DFT results

formula, case, theory, remark, "log10 of the reactive sticking coefficient at 300 °C, neglecting site blocking by the layer"
(CH3)3CNH2* → CH3C(CH2)(CH3)NH2* + H* on EtCp-precovered Ru(0001) (1.9 EtCp/nm²), 1.59 nm² cell, harmonic transition-state theory on r2SCAN+rVV10//rev-vdW-DF2, "the same calculation in rev-vdW-DF2 missed its lab check on clean surfaces' barriers; any barrier to entering the layer is left out; may be too fast, as any rise to the separated fragments isn't counted", -0.1
reaction Mo(PhEt)2* → Mo(cyclo[C(CHCH3)CHCHCHCHCH])(PhEt)* + H* on Mo(110) precovered with 4.6 O per nm², "1.75 nm² cell, PhEt: ethylbenzene", harmonic transition-state theory on optB88-vdW//rev-vdW-DF2, "the same calculation in rev-vdW-DF2 missed its lab check on clean surfaces' barriers; any barrier to entering the layer is left out; may be too fast, as any rise to the separated fragments isn't counted", 0.0
decomposition of adsorbed Rh(acac)3 to adsorbed Rh(acac)2 and adsorbed acetylacetonate on the rhodium (111) surface precovered with 5.1 hydrogen atoms per square nanometer, "1.57 nm² cell, acac: acetylacetonate", harmonic transition-state theory on r2SCAN+rVV10//rev-vdW-DF2, "the same calculation in rev-vdW-DF2 missed its lab check on clean surfaces' barriers; the energy of spin polarization is rev-vdW-DF2's; any barrier to entering the layer is left out; DFT didn't follow the whole path; the slab's lower magnetic state isn't used; may be too fast, as any rise to the separated fragments isn't counted", 0.0